hydroxylated α-Al₂O₃ substrate, (0001) face, bridging OH site density 15.3 nm⁻², reaction CoCp(CO)2 → Co(C5H5)(CO)* + CO (neutral ligand's displacement), 1.37 nm² simulation cell / r2SCAN+rVV10 (remark: not checked against measurements; a spin crossing wasn't calculated) / overall barrier (largest rise from any state to a later one, desorption included): 1.88 eV
hydroxylated wurtzite ZnO(0001), with 5.6 bridging OH per nm², etch step *Zn + *OH + HI(g) → *Zn-I + H2O(g) (HI turning OH into H2O), 1.08 nm² cell / RPBE//r2SCAN+rVV10 (remark: not checked against measurements; a better way to the gas may need less; no saddle was found; the polar slab has an unscreened field) / overall barrier (largest rise from any state to a later one, desorption included): 0.59 eV
migration of the H atom deeper into Ru at its (101̄1) surface, 15.1 at./nm² of adsorbed H (10 per simulation cell), surface-to-subsurface migration of the weakest-bound atom between its most stable sites, final depth up to 2.15 Å, others as surface spectators / r2SCAN+rVV10 on rescaled rev-vdW-DF2 geometries (remark: not checked against measurements; the saddle leads to a state with another adatom moved) / overall barrier (without zero-point energy): 1.34 eV
α-cristobalite SiO2(101) with 4.9 single silanols per nm², etch step (*O)3Si(OH) + HF(g) + NH3(g) → (*O)2SiF(OH) + *OH + NH3(g) (HF breaking the Si-O back bond, with NH3 as the proton's relay), 1.63 nm² cell / HSE06-D3(BJ)//r2SCAN+rVV10 (remark: r2SCAN+rVV10 missed its lab check on barriers; a barrierless path may exist; a better way to the gas may need less; a higher saddle may lie on the way; other bonds change too; the saddle covers only a later part of the step) / overall barrier (largest rise from any state to a later one, desorption included): 1.82 eV
H in-diffusion at Al-terminated Al₃Ti(110), H overlayer of areal density 10.0 nm⁻² (7 atoms per cell), most weakly held atom penetrating from its optimal site no more than 2.15 Å beneath the surface to its optimal site 2.15 to 5 Å beneath it, remainder left adsorbed / BEEF-vdW on rescaled rev-vdW-DF2 geometries (remark: not checked against measurements) / overall barrier (without zero-point energy): 0.98 eV
O in-diffusion at Si-terminated IrSi(011), b < a < c setting, least strongly bound atom of a 5.1 nm⁻² O adlayer (4/cell), the rest staying adsorbed, lowest-energy surface site → lowest-energy site ≤ 2.15 Å deep / r2SCAN+rVV10 on rescaled rev-vdW-DF2 geometries (remark: not checked against measurements; the layer reconstructs the surface, and other reconstructions may be lower; metastable, as a structure with a displaced host atom lies lower; a whole plane shifted sideways, so it may depend on the slab's size; the saddle leads to a state with another adatom moved) / overall barrier (without zero-point energy): 1.37 eV
migration of the N atom deeper into Mo at its (111) surface, 9.7 at./nm² of adsorbed N (5 per simulation cell), surface-to-subsurface migration of the weakest-bound atom between its most stable sites, final depth up to 2.15 Å, others as surface spectators / BEEF-vdW on rescaled rev-vdW-DF2 geometries (remark: not checked against measurements; the layer reconstructs the surface, and other reconstructions may be lower; a whole plane shifted sideways, so it may depend on the slab's size; the saddle leads to a state with another adatom moved) / overall barrier (without zero-point energy): 2.16 eV
β-Si₃N₄(0001) surface with 6.0 F atoms and 6.0 NH groups per nm², etch step (*N)2(*NH)SiF + HF(g) + NH3(g) → (*N)(*NH)SiF2 + *NH + NH3(g) (HF breaking the Si-N back bond (to *N), with NH3 as the proton's relay), lateral cell size: 1.50 nm² / RPBE//r2SCAN+rVV10 (remark: r2SCAN+rVV10 missed its lab check on barriers; a better way to the gas may need less) / overall barrier (largest rise from any state to a later one, desorption included): 1.39 eV
penetration of atomic nitrogen into the silicon-terminated (112) surface of tetragonal-phase WSi₂, 9.7 at./nm² of adsorbed N (8 per simulation cell), surface-to-subsurface migration of the weakest-bound atom between its most stable sites, final depth up to 2.15 Å, others as surface spectators / r2SCAN+rVV10 on rescaled rev-vdW-DF2 geometries (remark: not checked against measurements; the layer reconstructs the surface, and other reconstructions may be lower; metastable, as a structure with one of the layer's atoms under the surface lies lower; the highest saddle may be that of a move along the surface) / overall barrier (without zero-point energy): 1.46 eV
amorphous InGaZnO₄ with 6.9 OH/nm², reaction O-H* + O-SiMe2(NMe2)* → (O)2SiMe2* + HNMe2 (later ligand exchange; following O-H* + SiMe2(NMe2)2 → O-SiMe2(NMe2)* + HNMe2; the grafted Si is bonded to one O of the surface), 1.16 nm² simulation cell / RPBE//r2SCAN+rVV10 (remark: r2SCAN+rVV10 missed its lab check on barriers; a higher saddle may lie on the way; may be largely strain; one patch of a glass that a learned potential made; other bonds change too; the path ends above the lowest product, and the step's own rise may be far lower; the saddle covers only part of the step) / overall barrier (largest rise from any state to a later one, desorption included): 1.48 eV
(0001)-oriented LaF₃ surface, ligand transfer F* + BBr3 → Br* + BFBr2, which hands Br to a top La atom (originally bonded to 9 F), in-plane supercell area: 1.33 nm2 / ωB97M-V//r2SCAN+rVV10 (remark: r2SCAN+rVV10 missed its lab check on barriers; a lower path may exist; a more strongly bound state lies off this path) / overall barrier (largest rise from any state to a later one, desorption included): 1.31 eV
migration of the F atom deeper into Pd at its (111) surface, 1.7 F atoms/nm², from the most stable surface site to the most stable site 2.15–4.3 Å below the surface / RPBE on rescaled rev-vdW-DF2 geometries (remark: not checked against measurements; the saddle leads to a state with a displaced host atom) / overall barrier (without zero-point energy): 3.14 eV